Crystal & Space group & Method & Result \\
\hline
Al$_8$Pd$_3$Y$_3$ & Immm & r2SCAN meta-GGA & mean atoms-in-molecules (AIM) basin volume for Y 16.1 Å3; mean atoms-in-molecules (AIM) basin volume for Pd 26.8 Å3; mean atoms-in-molecules (AIM) basin volume for Al 16.5 Å3 \\
Ge$_2$Se$_4$Tl & Cm & r2SCAN+rVV10 & mean atoms-in-molecules (AIM) basin volume for Tl 31.5 Å3; mean atoms-in-molecules (AIM) basin volume for Ge 17.7 Å3; mean atoms-in-molecules (AIM) basin volume for Se 33.0 Å3 \\